F-terminated monoclinic HfO₂(001) (7.6 bridging F/nm²), surface Hf atom (bonded to 4 O and 2 F, and to Cl of the adsorbate; 1.1 Å below the adsorbate-free surface's top heavy atom) beside intact adsorbed HfCl4, coverage 0.95 per nm²; HSE06 ΔSCF on r2SCAN+rVV10 geometries (remark: its lab check passed, but had no case like this; one of several forms of this termination; the surface is metastable, as it has a lower form; its calibration, in a metal, may not carry over; less sure for a transition metal in a compound); Hf 4f7/2 core ionization energy (relative to the vacuum level of the surface with no adsorbate, calibrated using one experimental peak) 23.07 eV